DFT results

Within optPBE-vdW, Ga3InP3Sb (#6) is found to have an E_form of -0.24 eV per atom.
Within RPA@PBEsol, L21 GaRu2V (remark: doubtful: it includes the strain energy of another functional's geometry) is found to have an E_form of -0.52 eV per atom.
Bi4CaO8Sr (#8) was studied in rVV10, where its E_form equals -1.86 eV per atom.
Hf5Ta (#189) was studied in DFT-r2SCAN, where its E_form equals 0.09 eV per atom.
Cd3S2Te2Zn (#160) was studied in DFT (LDA) (remark: doubtful: it includes the strain energy of another functional's geometry), where its E_form equals -0.50 eV per atom.
CuGa2Pt4Y (#123) was studied in DFT-r2SCAN, where its E_form equals -0.68 eV per atom.
Within DFT (LDA), LiNaNb2O6 (#25) (remark: doubtful: it includes the strain energy of another functional's geometry) is found to have an E_form of -2.82 eV per atom.
AgAlMg2O4 (#121) was studied in r²SCAN+rVV10, where its E_form equals -2.48 eV per atom.
MoPd2Zn (I4/mmm) was studied in DFT-HSE06, where its E_form equals -0.05 eV per atom.
CdHgS4Zn2 (#8) was studied in AM05 (remark: doubtful: it includes the strain energy of another functional's geometry), where its E_form equals -0.53 eV per atom.
Within DFT-PBEsol, Al2Ga3N5 (#44) is found to have an E_form of -0.93 eV per atom.
NbTaAl6 (C2/m) was studied in SCAN (remark: doubtful: it includes the strain energy of another functional's geometry), where its E_form equals -0.41 eV per atom.
CaCu2GeTi (#119) was studied in revTPSS, where its E_form equals -0.21 eV per atom.
C2HgN2S2 (#14) was studied in rVV10, where its E_form equals 0.21 eV per atom. As measured, C2HgN2S2 (thiocyanate, C2/m) has a formation enthalpy of 48 kcal/mol (single crystal).
Within DFT-HSE06, CdPbS3Sn (#156) (remark: doubtful: it includes the strain energy of another functional's geometry) is found to have an E_form of -0.47 eV per atom.
Cd4PdY (#216) was studied in r²SCAN+SOC, where its E_form equals -0.21 eV per atom.
ScNbO4 (scandium niobate) (#141) was studied in LAK (remark: doubtful: it includes the strain energy of another functional's geometry), where its E_form equals -3.17 eV per atom.
Within AM05, Au4Si (#229) is found to have an E_form of 0.12 eV per atom.
Within r²SCAN+rVV10, NaMgP (R-3m) (remark: doubtful: it includes the strain energy of another functional's geometry) is found to have an E_form of -0.75 eV per atom.
Al2GaP3 (#146) was studied in DFT-PBEsol, where its E_form equals -0.52 eV per atom.
CdMg2Se4Zn (#115) was studied in DFT-r2SCAN, where its E_form equals -1.12 eV per atom.
MgSSe4Zn4 (#160) was studied in DFT-HSE06, where its E_form equals -0.98 eV per atom.
BeAg2GeSe4 (I-4) was studied in SCAN+rVV10, where its E_form equals -0.37 eV per atom.
Within DFT-r2SCAN, CuIn3Pd2Y3 (#174) is found to have an E_form of -0.78 eV per atom.
Within DFT-r2SCAN, GeNiTi (#62) is found to have an E_form of -0.71 eV per atom.
Al2B6Zr (#166) was studied in PET-OMAD-S (machine-learned potential), where its E_form equals -0.34 eV per atom.
Within DFT-r2SCAN, Ta2Rh2In (I4/mmm) is found to have an E_form of -0.48 eV per atom.
Within TPSS, Al2C2Ti3V (#156) (remark: doubtful: it includes the strain energy of another functional's geometry) is found to have an E_form of -0.72 eV per atom.
Within DFT-HSE06, CaN4Sr7 (#160) is found to have an E_form of -0.54 eV per atom.
MoNbS2Se2 (#187) was studied in DFT-PBEsol (remark: doubtful: it includes the strain energy of another functional's geometry), where its E_form equals -0.91 eV per atom.
Within DFT-HSE06, BiCsK2 (#225) (remark: doubtful: it includes the strain energy of another functional's geometry) is found to have an E_form of -0.42 eV per atom.
AlCoCuTi (#216) was studied in DFT-PBEsol, where its E_form equals -0.43 eV per atom.